Computed values

Compound  Symmetry  Case  Functional  Result
TiSnS2Se2  -  sheet  PBEsol  mean nearest-neighbor separation 2.496 Å; out-of-plane distance between the outermost atoms 3.180 Å; unit-cell parameter a 3.508 Å; unit cell dimension b 6.374 Å; average of the 6 shortest interatomic distances from the Ti site 2.518 Å
ordered Ge0.5SiSn0.5C  No. 44  (010) plane strained biaxially by +1.5%, remaining dimensions unchanged  r²SCAN  mean nearest-neighbor separation 2.063 Å; shortest Sn–neighbor distance in the first coordination shell 2.429 Å; longest center-to-vertex distance in the Sn coordination polyhedron 2.429 Å
PbGeAs2  No. 160  in the PbSnAs2 lattice  PBE+D3(BJ)  mean nearest-neighbor separation 2.569 Å; average of the 4 shortest interatomic distances from the Ge site 2.572 Å
Ba2RuO4  I4/mmm  on the lattice of Sr2RuO4  PBE  mean nearest-neighbor separation 2.132 Å; average of the 9 shortest interatomic distances from the Ba site 2.710 Å
MgCdS2  R3m  +3% biaxial strain in the (10-10) plane, other dimensions held  PBEsol  mean nearest-neighbor separation 2.513 Å; shortest Cd–neighbor distance in the first coordination shell 2.552 Å; longest center-to-vertex distance in the Cd coordination polyhedron 2.576 Å
Th-Zn compound ThZn2  No. 191  under +1.2% shear between [1-100] and [11-20]  r²SCAN  mean nearest-neighbor separation 2.783 Å; shortest Th–neighbor distance in the first coordination shell 3.172 Å; longest center-to-vertex distance in the Th coordination polyhedron 3.650 Å
Co-Pt-Ni-Al compound CoPtNi3Al3  No. 6  under +6.75% shear between [001] and [010]  PBEsol  mean nearest-neighbor separation 2.399 Å; shortest Pt–neighbor distance in the first coordination shell 2.549 Å; longest center-to-vertex distance in the Pt coordination polyhedron 2.771 Å
GaAlN2  P3m1  +3% uniaxial strain along [0001], other dimensions held  PBEsol  mean nearest-neighbor separation 1.929 Å; shortest N–neighbor distance in the first coordination shell 1.918 Å; longest center-to-vertex distance in the N coordination polyhedron 1.997 Å
Ba-Pb compound BaPb  No. 63  (001) plane strained biaxially by +1.6%, remaining dimensions unchanged  PBEsol  mean nearest-neighbor separation 3.398 Å; shortest Pb–neighbor distance in the first coordination shell 3.118 Å; longest center-to-vertex distance in the Pb coordination polyhedron 3.118 Å
ordered Si0.5Ge2.5N4  No. 9  (001) plane strained biaxially by -2.4%, remaining dimensions unchanged  PBEsol  mean nearest-neighbor separation 1.776 Å; shortest Si–neighbor distance in the first coordination shell 1.708 Å; longest center-to-vertex distance in the Si coordination polyhedron 1.731 Å
ScGaO3 (scandium gallium oxide)  No. 12  in the LuGaO3 lattice  PBEsol  mean nearest-neighbor separation 1.934 Å; average of the 6 shortest interatomic distances from the Sc site 2.179 Å
LaAlO3 (lanthanum aluminum oxide)  No. 74  +2% axial strain along [001] at fixed cross-section  PBEsol  mean nearest-neighbor separation 2.023 Å; shortest La–neighbor distance in the first coordination shell 2.466 Å; longest center-to-vertex distance in the La coordination polyhedron 3.004 Å
Ti3NiSi4  Pm  -4.5% biaxial strain in the (100) plane, other dimensions held  PBEsol  mean nearest-neighbor separation 2.375 Å; shortest Si–neighbor distance in the first coordination shell 2.219 Å; longest center-to-vertex distance in the Si coordination polyhedron 2.913 Å
ordered Hf0.75Ti0.25O2  No. 38  in the Hf3ZrO8 lattice  r²SCAN  mean nearest-neighbor separation 2.005 Å; average of the 4 shortest interatomic distances from the Ti site 1.970 Å
SrCeO3  P3m1  +2.4% biaxial strain in the (0001) plane, other dimensions held  PBE  mean nearest-neighbor separation 2.333 Å; shortest Sr–neighbor distance in the first coordination shell 2.454 Å
BaFI  No. 129  in the BaFBr lattice  PBEsol  mean nearest-neighbor separation 2.861 Å; average of the 9 shortest interatomic distances from the I site 3.428 Å
ordered MgSn0.25Ge0.25Si0.5O3  No. 1  (100) plane strained biaxially by +2%, remaining dimensions unchanged  PBEsol  mean nearest-neighbor separation 1.784 Å; shortest Si–neighbor distance in the first coordination shell 1.633 Å; longest center-to-vertex distance in the Si coordination polyhedron 1.676 Å
Y-Co compound YCo2  No. 227  in the ZrCo2 lattice  PBEsol  mean nearest-neighbor separation 2.542 Å; average of the 16 shortest interatomic distances from the Y site 2.850 Å
ordered Sc0.25Ga0.25Al0.5N  No. 156  (0001) plane strained biaxially by -1.5%, remaining dimensions unchanged  PBEsol  mean nearest-neighbor separation 1.917 Å; shortest Sc–neighbor distance in the first coordination shell 1.991 Å; longest center-to-vertex distance in the Sc coordination polyhedron 2.125 Å
cubic SrTiO3  -  +1.6% axial strain along [110] at fixed cross-section  PBEsol  mean nearest-neighbor separation 2.114 Å; shortest Ti–neighbor distance in the first coordination shell 1.946 Å; longest center-to-vertex distance in the Ti coordination polyhedron 1.962 Å
ordered Zr0.5Ti0.5Te2  -  ultrathin sheet, strained +1.5% along both in-plane axes  PBEsol  mean nearest-neighbor separation 2.792 Å; out-of-plane distance between the outermost atoms 3.562 Å; shortest Te–neighbor distance in the first coordination shell 2.774 Å; longest center-to-vertex distance in the Te coordination polyhedron 2.868 Å
Ag-In-Sn compound AgInSn  No. 8  in the CuInSn lattice  PBEsol  mean nearest-neighbor separation 2.751 Å; average of the 6 shortest interatomic distances from the Ag site 2.758 Å
ordered Si0.5Ge0.5  No. 44  (100) plane strained biaxially by -2.25%, remaining dimensions unchanged  PBEsol  mean nearest-neighbor separation 2.339 Å; shortest Ge–neighbor distance in the first coordination shell 2.363 Å; longest center-to-vertex distance in the Ge coordination polyhedron 2.416 Å
Na6CdBr8  Fm-3m  on the lattice of Na6CdCl8  PBEsol  mean nearest-neighbor separation 2.780 Å; d_avg (Br site to first-shell neighbours) 2.794 Å
LiMnF3 (lithium manganese fluoride)  No. 148  (11-20) plane strained biaxially by -1.5%, remaining dimensions unchanged  r²SCAN  mean nearest-neighbor separation 1.965 Å; shortest Li–neighbor distance in the first coordination shell 1.938 Å; longest center-to-vertex distance in the Li coordination polyhedron 2.103 Å
MgScSe2I  No. 10  in the MgAlSe2I lattice  PBEsol  mean nearest-neighbor separation 2.639 Å; average of the 4 shortest interatomic distances from the Sc site 2.587 Å
Bi2Te3  R-3m  +2% biaxial strain in the (0001) plane, other dimensions held  PBE+D3(BJ)  mean nearest-neighbor separation 3.125 Å; shortest Te–neighbor distance in the first coordination shell 3.090 Å; longest center-to-vertex distance in the Te coordination polyhedron 3.267 Å
GeSiCSn  Pm  -1.5% biaxial strain in the (010) plane, other dimensions held  PBEsol  mean nearest-neighbor separation 2.085 Å; shortest Si–neighbor distance in the first coordination shell 1.830 Å; longest center-to-vertex distance in the Si coordination polyhedron 1.874 Å
CoSb2Te4  -  ultrathin sheet, strained -1.5% along both in-plane axes  PBE  mean nearest-neighbor separation 2.832 Å; out-of-plane distance between the outermost atoms 10.62 Å; shortest Sb–neighbor distance in the first coordination shell 2.955 Å; longest center-to-vertex distance in the Sb coordination polyhedron 3.231 Å
ZrSi3O8  No. 160  in the GeSi3O8 lattice  PBE  mean nearest-neighbor separation 1.593 Å; average of the 4 shortest interatomic distances from the Zr site 1.860 Å
TlBiO3 (thallium bismuth oxide)  No. 57  in the TlVO3 lattice  PBEsol  mean nearest-neighbor separation 2.107 Å; average of the 4 shortest interatomic distances from the Bi site 2.257 Å
ZrSnSe4 (zirconium tin selenide)  No. 164  in the VSnSe4 lattice  PBE+D3(BJ)  mean nearest-neighbor separation 2.664 Å; average of the 6 shortest interatomic distances from the Zr site 2.660 Å